| Formula | Symmetry | System | Theory | Remark | Result |
|---|---|---|---|---|---|
| NbMoSi2C4 | P3m1 | P3m1 order with 40% unlike pairs | PET-OMat-S (machine-learned potential) | - | average volume per atom 12 Å³ per atom |
| LuLi4 | I4/m | - | r²SCAN | - | average volume per atom 22 Å³ per atom |
| tetragonal CoNiSb2Zr2 | #115 | cell parameters taken from Zr2CoNiBi2 | MACE-MPA-0 (machine-learned potential) | - | compression modulus 100 GPa |
| trigonal Co3Mn5Nb3Zn | #156 | - | optB88-vdW | - | electronic DOS in a window of about ±0.4 eV centered on the Fermi energy 1.188 states/eV per atom; electron spin polarization in an energy window around E_F -3.11 %; largest on-site spin moment 0.671 μ_B |
| tetragonal Mn4NiPt4 | #139 | - | SevenNet-0 (machine-learned potential) | not the ground state | average volume per atom 13 Å³ per atom |
| orthorhombic Cu2Gd | #74 | +3% biaxial strain parallel to (001), zero out-of-plane strain | HSEsol | - | theoretical electronic band gap 0.0 eV |
| orthorhombic BaCoP2Rh4 | #71 | - | r²SCAN | - | electronic DOS in a window of about ±0.2 eV centered on the Fermi energy 0.465 states/eV per atom |
| monoclinic Ag2CuS3SeV | #8 | - | PBEsol | doubtful | ε_s 7 |